Calculated properties

compound  space group  system  functional  remark  result  experiment
GeC  P3m1, #156  -3% biaxial strain in the (0001) plane  GFN1-xTB (tight binding)  -  direction-averaged hole mass m$_{h}$ (harmonic mean) 0.623 mₑ; total energy per atom referenced to zero strain 28.53 meV/atom; direction-averaged in-plane stress σ$_{ip}$ (positive for tension) -12.90 GPa  -
Zn$_{2}$In$_{3}$AlO$_{8}$  R-3m, #166  -  DFT-PBEsol  doubtful  direction-averaged hole mass m$_{h}$ (harmonic mean) 1.315 mₑ  -
SnGe7Se8  Cm  +1.6% biaxial strain in the (001) plane  r2SCAN+rVV10  -  direction-averaged hole mass m$_{h}$ (harmonic mean) 1.405 mₑ; total energy per atom referenced to zero strain 3.444 meV/atom; direction-averaged in-plane stress σ$_{ip}$ (positive for tension) 1.356 GPa  -
Ca$_{2}$Mg$_{4}$AsBi$_{3}$  Cm, #8  -2.4% uniaxial strain along [001]  SCAN  -  direction-averaged hole mass m$_{h}$ (harmonic mean) 0.142 mₑ  -
SnWO$_{5}$  Pm, #6  -  TPSS  doubtful  direction-averaged hole mass m$_{h}$ (harmonic mean) 2.132 mₑ  -
Ge$_{2}$N$_{2}$O  Cmc2$_{1}$, #36  -3% biaxial strain in the (010) plane, other dimensions held  AM05  -  direction-averaged hole mass m$_{h}$ (harmonic mean) 1.516 mₑ  -
TiO$_{2}$  Fd-3m, #227  at 4.5 GPa  DFT-PBEsol  doubtful  direction-averaged hole mass m$_{h}$ (harmonic mean) 1.269 mₑ  TiO2 (anatase, I41/amd) at ambient pressure: hole mass 0.8 m_e (298 K)
ordered Hf$_{0.5}$Zr$_{0.5}$O$_{2}$  Pmmn, #59  +1% biaxial strain in the (001) plane  GLLB-SC  doubtful  direction-averaged hole mass m$_{h}$ (harmonic mean) 1.635 mₑ  -
monoclinic LiYO$_{2}$  -  -  GLLB-SC  doubtful  direction-averaged hole mass m$_{h}$ (harmonic mean) 1.581 mₑ  -
ordered Ge$_{0.1}$Si$_{0.9}$  Cm, #8  -  DFT (LDA)  -  direction-averaged hole mass m$_{h}$ (harmonic mean) 0.205 mₑ  -
ordered Sc$_{0.5}$In$_{0.5}$N  R-3m, #166  -  LDA (VWN)  -  direction-averaged hole mass m$_{h}$ (harmonic mean) 0.409 mₑ  -
In$_{2}$GaAlO$_{6}$  Cm, #8  +2.25% shear strain between [100] and [010]  DFT-PBEsol  -  direction-averaged hole mass m$_{h}$ (harmonic mean) 2.622 mₑ; total energy per atom referenced to zero strain 0.808 meV/atom; σ$_{shear}$ 1.011 GPa  -
Ge$_{3}$HfO$_{8}$  C2/m, #12  -  LDA+U  -  direction-averaged hole mass m$_{h}$ (harmonic mean) 1.470 mₑ  -
ordered Sn$_{0.25}$Ge$_{0.75}$O$_{2}$  C2/m, #12  -  rev-vdW-DF2  -  direction-averaged hole mass m$_{h}$ (harmonic mean) 1.440 mₑ  -
SnSi$_{11}$  C2, #5  on the lattice of GeSi11  DFT (LDA)  doubtful: the gap is so narrow that the bands may be inverted  direction-averaged hole mass m$_{h}$ (harmonic mean) 0.222 mₑ  -
CdBiO$_{2}$Cl  -  two-dimensional (2D) nanosheet  DFT-PBEsol  -  direction-averaged hole mass m$_{h}$ (harmonic mean) 3.810 mₑ  -